Computed values

Formula & Space group & Case & Method & Remark & Result \\
\hline
gas-phase proton-transfer reaction SiHCl$_3$ + CH$_3$CH$_2$OH → SiCl$_3$OCH$_2$CH$_3$ + H$_2$ & - & - & transition-state theory with Eckart tunneling on ωB97M-V//ωB97X-D3(BJ) & this method missed its lab check on rates & log₁₀ of the rate coefficient in cm³ molecule⁻¹ s⁻¹ at 100 °C in the high-pressure limit -30.0; log₁₀ of the rate coefficient in cm³ molecule⁻¹ s⁻¹ at 200 °C in the high-pressure limit -27.0; log₁₀ of the rate coefficient in cm³ molecule⁻¹ s⁻¹ at 300 °C in the high-pressure limit -24.9; log₁₀ of the rate coefficient in cm³ molecule⁻¹ s⁻¹ at 400 °C in the high-pressure limit -23.4 \\
monolayer of WSe2 & - & one impact of a neutral 15 eV Ar atom, incident along the normal, on a line that passes 0.51 Å from Se at the top and 1.48 Å from W 1.7 Å below the top, slab at 0 K, depths below the host's highest atom, negative above it & r²SCAN molecular dynamics & one trajectory, not a mean & total kinetic energy of the slab atoms after 56.8 fs 3.05 eV; total kinetic energy of the slab atoms after 71.9 fs 6.22 eV; total kinetic energy of the slab atoms after 86.4 fs 6.83 eV; total kinetic energy of the slab atoms after 100.4 fs 5.37 eV; total kinetic energy of the slab atoms after 114.4 fs 3.72 eV; total kinetic energy of the slab atoms after 155.1 fs 3.15 eV \\
single Fe atom adsorbed on the bare (001) surface of W$_2$N in the tetragonal β-Mo$_2$N structure & - & - & RPBE & the same calculation in r2SCAN+rVV10 missed its lab check on metal adatoms; the adatom is only metastable, as it can enter the surface; the adatom is metastable, as it's lower once it enters or rearranges the surface; the surface is metastable, as it has a lower form & E$_{ad}$, free-atom reference (negative for exothermic adsorption) -3.548 eV \\
aqueous cleavage of the Ti-N bond of Ti(NH2)3-NHTi(NH2)3 (a cluster model of a nitrogen-rich nitride of Ti) by HF with H3O⁺ & - & with 3 extra waters treated explicitly, 1 mol L⁻¹ preassembled etchant, metal first coordinates the incoming group & LC-ωPBE-D3(BJ)/SMD//B3LYP-D4 & this method missed its lab check; includes the metal's uptake of water; the metal may hold too few waters; forms with a further bridge, which can be much lower, were left out & Gibbs energy with respect to the infinitely separated reactants of the intermediate with the bond intact and a new group other than water coordinated to the metal at 25 °C -612.5 kJ mol⁻¹; G$_{rel}$(TS2) at 25 °C (Ti–N bond rupture, isolated reactants = 0) -560.7 kJ mol⁻¹ \\
CuAu-I ordered In$_{0.5}$Ga$_{0.5}$As & P$\bar{4}$m2, no. 115 & Fe substitutional on Ga (FeGa), chemically ordered alloy, most stable configuration at every charge state & HSE & not checked against measurements & hydrostatic strain-induced shift in formation energy for charge state q = 0 at ΔV/V = -1.5% -6 meV; hydrostatic strain-induced shift in formation energy for charge state q = 0 at ΔV/V = +1.5% 5 meV; change in defect formation energy at -2% biaxial strain in the (001) plane for charge state 0 6 meV; change in defect formation energy at +2% biaxial strain in the (001) plane for charge state 0 -18 meV; formation-energy shift for charge state 0 at -1% strain under uniaxial stress along [100] of the tetragonal cell 2 meV; formation-energy shift for charge state 0 at +1% strain under uniaxial stress along [100] of the tetragonal cell -4 meV \\
periodic bulk crystal of CdF$_2$ & Fm-3m & etch reaction CdF2(s) + pyridine(g) → CdF2(py)(g) (py = pyridine) & ωB97M-V//r²SCAN+rVV10 & only r2SCAN+rVV10 has a lab check's verdict & overall reaction energy, normalized per atom removed 2.23 eV \\
Pca2₁ ZrO$_2$ with 12.5% Al on cation sites, compensated by vacancies on 3.12% of O sites & - & (111) film, +2% biaxial strain, Zr$_{28}$Al$_4$O$_{62}$ SQS cell, homogeneous polarization switching via Pbcm with O crossing the cation planes & GGA-PBEsol & the same calculation in r2SCAN+rVV10 missed its lab check; the polar phase is strongly distorted; real films switch at far lower fields & intrinsic coercive field from the maximum slope of the switching path, forward 16.8 MV/cm; backward intrinsic coercive field (maximum-slope estimate from the switching path) 11.4 MV/cm \\
subsurface interstitial B under the ferromagnetic Ni(111) surface & - & energetically most favourable site up to 2.15 Å into the slab, at 2.1 B atoms per square nanometre & r²SCAN+rVV10 on rescaled rev-vdW-DF2 geometries & the same calculation in rev-vdW-DF2 missed its lab check on pure metals & solution energy of boron with respect to gaseous BH$_3$ less 3/2 H$_2$ (exothermic negative) -0.73 eV; ΔE relative to on-surface B -0.33 eV \\
Al(CH$_2$CHCH$_2$)(CH$_3$)$_2$ adsorbed on the (100) facet of NiAl with Al as the terminating layer & - & - & r²SCAN+rVV10//rev-vdW-DF2 & the same calculation in rev-vdW-DF2 missed its lab check & adsorption energy (negative values indicate binding) -2.80 eV; formation energy, ΔE$_{form}$, using solid Al, CH$_4$ gas and H$_2$ gas as references 2.24 eV \\
MoCl$_5$ on an initially clean (10$\bar{1}$0) surface of GaN & - & undissociated, 1.01 molecules/nm² & rev-vdW-DF2//r²SCAN+rVV10 & not checked against measurements; partly dissociated, with a bond stretched by over 18%; at best metastable, as a reacted form is lower in r2SCAN+rVV10 & E$_{ads}$ (negative for stable adsorption) -3.68 eV \\
interstitial oxygen near the interfaces of SiO$_2$ with the two polar faces of GaN & - & 6.2 Å into the amorphous SiO2 from interface 1, the Ga face, (0001), of GaN against SiO2, bonded to 1 O + 1 Si at charge +1, bonded to 1 Ga + 1 Si at charge -2 & HSE & one site in one model & spin-only total magnetic moment of the supercell, charge state 0 0.00 Bohr magnetons; distance from the O atom to its nearest bonded neighbour, O, charge state 0 1.452 angstrom; Q(O) from IAO analysis, charge state 0 -0.49 e \\
OsAl & Pm$\bar{3}$m, no. 221 & P trapped at a vacancy of Al, 8 Os and 6 Al around the phosphorus atom & RPBE on rescaled r²SCAN geometries & not checked against measurements; the lone vacancy reconstructs, with one Os atom moved from its own site to a site of Al & binding energy of interstitial phosphorus to the vacancy excluding ZPE (positive for attraction) 5.95 eV; E$_b$(P–vacancy) for interstitial P (positive = bound, incl. r²SCAN ZPE) 6.00 eV \\
O vacancy near the interface of amorphous HfO$_2$ on one-layer WSe$_2$ & - & d = 5.2 Å from interface 1 into a-HfO$_2$, local coordination 4 × Hf & r²SCAN+rVV10 & one site in one model; a metastable level in HSE06; the same calculation in HSE06 missed its lab check & CTL (+1/0) referenced to the VBM of single-layer WSe$_2$ 0.95 eV \\
ZnO (hexagonal, P63mc) with 6.25% Bi occupancy on the Zn site (2.6×10²¹ cm⁻³) & - & neutral dopants arranged periodically, fixed undoped r2SCAN cell, without spin-orbit interaction & r²SCAN & the same calculation in HSE06 missed its lab check & calculated ΔE$_g$ on doping (host-like band edges) 0.599 eV \\
4H-SiC & P63mc & P on Si's site next to a vacancy of C, on the quasi-cubic site of C and the quasi-cubic site of Si, net spin 0 μB at charge +1 and 1 μB at charge 0, in a metastable form at charge +1 & HISS & this method missed its lab check & ε(+/0) − E$_v$ 2.39 eV; E$_c$ − ε(+/0) 1.29 eV \\
amorphous indium gallium oxide with an atomic In:Ga ratio of 1:1 & - & O atom (bonded to 3 In; 2.67 Å from the defect) at interstitial H (charge -1; as a hydroxyl; nearest metals Ga at 2.6 Å, In at 2.6 Å, In at 2.6 Å, Ga at 3.1 Å and In at 3.2 Å) & LAK on r²SCAN geometries & such values missed their lab check; a learned potential made the glass; it may ionize in a larger cell; metals trap two of the electrons, and in HSE06 such forms are almost never as stable as charge +1; includes a lasting rearrangement of the glass & nuclear quadrupole coupling constant C_Q of ¹⁷O 4.88 MHz \\
MgO & Fm-3m & N on O's site, charge -1 & r²SCAN + T-matrix & not checked against measurements; the defect's scattering is probably a little low; a charged defect's resonance can depend on the cell's size & minimum resonant phonon-scattering frequency, sharp or broad, from the phase shifts δ(ω) 9.7 THz \\
bare wurtzite ZnO(10$\bar{1}$0) & - & ordered monolayer of the phosphonic acid C12H24F3O3P (R-PO(OH)2 → RPO3H* + H*, R = 12,12,12-trifluorododecyl, H* on a surface anion), 2-molecule cell, 3.98 molecules/nm² & rev-vdW-DF2 & protons moved, so the layer isn't quite the equation's product & N$_{gauche}$ in the tails 0 per cell; mean count of surface attachment bonds 2 per molecule; average adsorbate–substrate bond length d(O–Zn) 2.04 angstrom \\
cubic BN (F-43m) with C on 1.56% of the N sites (1.3×10²¹ cm⁻³) & - & periodic array of neutral dopants, at the undoped r2SCAN lattice, site symmetry 3m, no spin-orbit coupling & LAK on r²SCAN geometries & not checked against measurements; another form is close in energy, and other methods may prefer it; one dopant per cell can't show mixed charge states & free carriers per dopant in the host bands 0.00 \\
initially clean Cu(111) with 9.1 O atoms added per nm² & - & recoil ejection of Cu from the surface, kick along the outward normal to Cu, 6 Cu-Cu and 2 Cu-O bonds to the surface, 0.75 Å below the highest atom, 0.66 nm² cell at 0 K, one trajectory at 7.825 eV recoil & r²SCAN molecular dynamics & may be off, as the trajectory didn't conserve energy well & magnetic moment from the spin density inside the Cu's atomic spheres at a simulation time of 108.06 fs 0.20 Bohr magnetons; magnetic moment from the spin density inside the Cu's atomic spheres at a simulation time of 135.06 fs 0.28 Bohr magnetons; magnetic moment from the spin density inside the Cu's atomic spheres at a simulation time of 162.06 fs 0.39 Bohr magnetons \\
HfZrO4 & Pc & Sc on Hf's site next to Ta on Hf's site, polar orthorhombic phase, Hf and Zr in alternate (001) planes, charge -1, spin 1/2, about C1 symmetry, nucleus: Hf with 7 O at 2.04 to 2.27 Å, 3.79 Å from the atom with the most spin & r²SCAN on HSE06 geometries & hardly checked against measurements for such a metal; the isotropic part lacks core polarization & ¹⁷⁷Hf Fermi contact hyperfine interaction 2.04 MHz; dipolar ¹⁷⁷Hf hyperfine coupling constant T (A∥ = a$_{iso}$ + 2T) 0.37 MHz \\
In-Ga-Zn oxide (amorphous, 5:1:6 metal atomic ratio) & - & O atom (bonded to 3 In and 1 Zn; 3.13 Å from the defect) at an O vacancy holding two H (charge +2; as one H on metal and a hydroxyl; the missing O was bonded to 2 In and 1 Ga; nearest metals Ga at 1.8 Å, In at 2.3 Å, In at 2.4 Å, Zn at 3.4 Å and Zn at 3.7 Å) & LAK on r²SCAN geometries & such values missed their lab check; a learned potential made the glass & nuclear quadrupole coupling constant C_Q of ¹⁷O -2.51 MHz \\
HfO$_2$ in the tetragonal P42/nmc structure with Ho replacing 6.25% of the cations, charge-balanced by vacancies on 1.56% of the O sites & - & zero pressure, one Hf$_{30}$Ho$_2$O$_{63}$ SQS & r²SCAN+rVV10 & this method missed its lab check & relative energy (polar Pca2_1 phase = 0) 40.8 meV per formula unit \\
cobalt monosilicide (CoSi) & P2$_1$3, no. 198 & I trapped at a vacancy of Co, I with 6 Co and 7 Si neighbors, one Si leaving its site to form the antisite Si_Co, incl. vacancy formation, μ_I from I2(g), μ_Co from pure Co & r²SCAN+rVV10 on rescaled r²SCAN geometries & not checked against measurements & heat of solution without zero-point correction 9.78 eV; solution energy including r2SCAN zero-point energy 9.81 eV \\